{"formula": "Si₂H₆ adsorbed at Co/Si-terminated CoSi(100) with 3.2 nm⁻² of pre-adsorbed Me-amd", "case": "1.56 nm² cell, Me-amd: N,N'-dimethylacetamidinate", "xc": "rev-vdW-DF2", "remark": "this method missed its lab check on clean surfaces; it may split as it lands; the layer has a lower arrangement that the search missed", "chemisorption or physisorption energy (negative if bound) [eV]": -0.97}
{"formula": "MoH2Cp2 adsorbed on Mo(321) precovered with 10.8 H per nm²", "case": "lateral cell area: 1.67 nm²", "xc": "rev-vdW-DF2", "remark": "this method missed its lab check on clean surfaces; an adsorbate's ring lies on the surface, and has nearly left its metal", "chemisorption or physisorption energy (negative if bound) [eV]": -3.13}
{"formula": "SiH₂Cl₂ on PtSi(011) (axes b < a < c), Si termination, precovered with 5.1 F per nm²", "case": "lateral cell area: 1.58 nm²", "xc": "RPBE//rev-vdW-DF2", "remark": "the same calculation in rev-vdW-DF2 missed its lab check on clean surfaces", "chemisorption or physisorption energy (negative if bound) [eV]": 0.27, "adsorption energy penalty vs. the clean surface (positive = weaker binding) [eV]": 0.05}
{"formula": "Si₂Cl₆/Si₀.₅Ge₀.₅(100) adsorption system, clean p(2×2) substrate with buckled dimers", "case": "non-dissociative adsorption, θ = 0.82 nm⁻²", "xc": "RPBE-D3//r2SCAN+rVV10", "remark": "the same calculation in r2SCAN+rVV10 missed its lab check; one random arrangement of the alloy; at best metastable, as a reacted form is lower in r2SCAN+rVV10", "E_slab+ads − E_slab − E_ads,free [eV]": -0.45}
{"formula": "adsorbed CH₃CH₂OH on the rhodium (111) surface already bearing 1.9 methylcyclopentadienyl groups per square nanometer", "case": "lateral cell area: 1.57 nm²", "xc": "rev-vdW-DF2", "remark": "this method missed its lab check on clean surfaces", "chemisorption or physisorption energy (negative if bound) [eV]": -0.63}
{"formula": "adsorbed atomic nitrogen on the pristine α-Al₂O₃(11̄02) surface", "case": "coverage of 0.82 nm⁻²", "xc": "r2SCAN+rVV10", "remark": "not checked against measurements", "E_slab+ads − E_slab − E_ads,free [eV]": -0.84, "adsorption energy per half N₂ molecule consumed, free N₂ as reference [eV]": 3.95}
{"formula": "CO adsorbed on fluorinated hexagonal La2O3(0001), with 15.0 F per nm²", "case": "coverage 0.83 per nm², intact", "xc": "rev-vdW-DF2//r2SCAN+rVV10", "remark": "not checked against measurements; one of several forms of this termination; the surface is metastable, as it has a lower form", "E_slab+ads − E_slab − E_ads,free [eV]": -0.30}
{"formula": "HNMe2 adsorbed on β-Si3N4(0001) with 6.0 Cl and 6.0 NH per nm²", "case": "non-dissociative adsorption, θ = 0.67 nm⁻²", "xc": "ωB97M-V//r2SCAN+rVV10", "remark": "not checked against measurements", "E_slab+ads − E_slab − E_ads,free [eV]": -0.33}
{"formula": "CH₄ adsorbed on monolayer MoSe₂ (freestanding)", "case": "non-dissociative adsorption, θ = 0.66 nm⁻²", "xc": "rev-vdW-DF2//r2SCAN+rVV10", "remark": "not checked against measurements", "E_slab+ads − E_slab − E_ads,free [eV]": -0.11}
{"formula": "SiCl₄ on Si-terminated tetragonal MoSi₂(112) with 1.8 C₆H₆ nm⁻² preadsorbed", "case": "lateral cell area: 1.65 nm²", "xc": "r2SCAN+rVV10//rev-vdW-DF2", "remark": "the same calculation in rev-vdW-DF2 missed its lab check on clean surfaces", "chemisorption or physisorption energy (negative if bound) [eV]": -0.55}
{"formula": "ZrCl4 adsorbed on Ge(111), with one Cl on each top Ge atom", "case": "coverage 0.80 per nm², intact", "xc": "RPBE-D3//r2SCAN+rVV10", "remark": "not checked against measurements", "E_slab+ads − E_slab − E_ads,free [eV]": -0.31}
{"formula": "CH3CHNCH3 adsorbed on Al-terminated NiAl(100)", "xc": "r2SCAN+rVV10//rev-vdW-DF2", "remark": "the same calculation in rev-vdW-DF2 missed its lab check", "chemisorption or physisorption energy (negative if bound) [eV]": -2.66, "reaction energy to form it from the gases CH₄, NH₃ and H₂ [eV]": 1.25}
{"formula": "MoF₆ on hydroxylated monoclinic HfO₂(001) with 7.6 bridging OH per nm²", "case": "non-dissociative adsorption, θ = 0.95 nm⁻²", "xc": "RPA@PBEsol//r2SCAN+rVV10", "remark": "not checked against measurements; at best metastable, as a reacted form is lower in r2SCAN+rVV10", "E_slab+ads − E_slab − E_ads,free [eV]": -1.37}
{"formula": "SiH3N(CH3)2 adsorbed on Ru/Si-terminated CsCl-type RuSi(110) precovered with 6.2 CO per nm²", "case": "lateral cell area: 0.97 nm²", "xc": "r2SCAN+rVV10//rev-vdW-DF2", "remark": "the same calculation in rev-vdW-DF2 missed its lab check on clean surfaces; the surface itself rearranges; an adsorbed state may be short-lived", "chemisorption or physisorption energy (negative if bound) [eV]": -1.71}
{"formula": "HfF₃ bound to the Si-terminated (210) face of HfSi (unit cell with b < c < a)", "xc": "RPBE//rev-vdW-DF2", "remark": "the same calculation in rev-vdW-DF2 missed its lab check", "chemisorption or physisorption energy (negative if bound) [eV]": -2.37, "formation energy (reference species: Hf(s), HF(g), H₂(g)) [eV]": -5.77}
{"formula": "SiMe3(NHSiMe3) adsorbed on bare rutile TiO2(110)", "case": "non-dissociative adsorption, θ = 0.87 nm⁻²", "xc": "HSE06-D3//r2SCAN+rVV10", "remark": "not checked against measurements; depends on the slab's thickness", "E_slab+ads − E_slab − E_ads,free [eV]": -1.69}